Computed values

HISS predicts that a thin film exposing the (100) face of PdF4 (thickness of about 12 Å, with substitution of the outermost F by Br) has a computed VBM–CBM gap of 1.42 eV.
HSE12s+SOC predicts that a thin film exposing the (110) face of BaSr2Zn (thickness ≈ 8 Å, indices referred to the ordered cell) has a computed VBM–CBM gap of 0.00 eV.
DFT (r2SCAN) predicts that a (110)-oriented surface of Mn4Co3Ni [P4/mmm, No. 123] (4.0 Å thin film) has a computed VBM–CBM gap of 0.00 eV.
BEEF-vdW gives a (11-20)-oriented surface of Ta4C2N [R-3m, No. 166] (4.7 Å thin film) a computed VBM–CBM gap of 0.00 eV.